DFT results

At the r2SCAN+U+rVV10 level, CuF2·2H2O (C2/m) shows an average copper spin moment with its induced spin polarisation included of 1 Bohr magnetons. According to r²SCAN, LaRhIrGa₂ (I4̄m2) has an ωp of 4.39 eV, a square root of the mean-square Fermi velocity of 5.69 ×10⁵ m/s, a λ × ρ0 of 15.7 ×10⁻¹⁶ Ω m², a lowest plasma frequency ωp of 3.43 eV, a largest principal value of ωp of 5.85 eV and a ρλ product along the best axis of 9.38 ×10⁻¹⁶ Ω m². At the r2SCAN+rVV10 level, Rb₃Y₂SbTe₆ (C2/m) shows a ⟨V_Bader⟩(Rb) of 29.8 Å3, a ⟨V_Bader⟩(Y) of 16.8 Å3, a ⟨V_Bader⟩(Sb) of 25.1 Å3 and a ⟨V_Bader⟩(Te) of 49.1 Å3. At the r2SCAN+rVV10 level, CsNa₂Cl₃ (Immm) shows an electron band mass of 0.45 m₀. At the r²SCAN level, YFeCoB₂ (I4̄m2) shows a ρλ along the worst axis of 47.3 ×10⁻¹⁶ Ω m². According to r2SCAN+U, ilmenite-type MnSnO3 (R-3) has a total magnetic moment per atom of 0.00 μB/atom. According to r²SCAN, Ba₂PtH₆ (Cmce) has a Pugh's ductility index (B/G) of 1.77, a longitudinal sound velocity of 3.36 km s⁻¹, a shear sound velocity of 1.90 km s⁻¹, a mean sound velocity vm of 2.12 km s⁻¹, a Debye temperature θD of 259 K and a minimum lattice thermal conductivity κ_min of 0.67 W/(m·K). At the r²SCAN level, LaY₂Al₂ (P4/mbm) shows a total magnetic moment per atom of 0.00 μB/atom. At the r²SCAN level, Ba₂SrPd₄Sn₃ (P4̄m2) shows a Sr quadrupolar coupling constant CQ (absolute value) of 77.9 MHz and a frequency of the uppermost Sr NQR line of 13.0 MHz. At the r²SCAN level, La₂TlGe₂ (P4/mbm) shows a ρλ along the worst axis of 44.2 ×10⁻¹⁶ Ω m². At the r²SCAN level, Sc2CoIr (Fm-3m) (remark: metallic, and in good metals electrons carry most of the heat) shows a Pugh's ductility index (B/G) of 1.94, a longitudinal sound velocity of 5.17 km s⁻¹, a shear sound velocity of 2.86 km s⁻¹, a mean sound velocity vm of 3.18 km s⁻¹, a Debye temperature θD of 375 K and a minimum lattice thermal conductivity κ_min of 0.95 W/(m·K). At the r²SCAN level, Cu₂AuAl (Pmmn) shows a ratio of absorption cross-section to particle volume for a small sphere suspended in water at wavelengths of 400 to 700 nm of 24 μm²/μm³ and a ratio of absorption cross-section to particle volume for a small sphere suspended in water at wavelengths of 700 to 1350 nm of 2.4 μm²/μm³. At the r2SCAN+rVV10 level, C₁₀H₁₂Cl₂O₄ (P2₁/c) shows a n(Cl 3p) per atom summed over filled states of 5.2 and a centre of gravity of the occupied Cl 3p states with respect to the top of the valence band of -1.93 eV. According to r²SCAN, NaScB₁₄ (Imma) has an average QTAIM charge of Na of 0.85 e, an average QTAIM charge of Sc of 1.64 e and an average QTAIM charge of B of -0.18 e. At the r2SCAN+rVV10 level, V₂WTe₆ (C2/m) shows a n(Te 5p) per atom summed over filled states of 4.2 and an occupied Te 5p band centre relative to EF of -3.12 eV. At the r²SCAN level, Ag2Au9Sn (P4/mmm) shows a nearest-neighbour bond length d(Ag–Au) of 2.90 Å, a shortest Au–Au distance of 2.90 Å and a nearest-neighbour bond length d(Au–Sn) of 2.95 Å.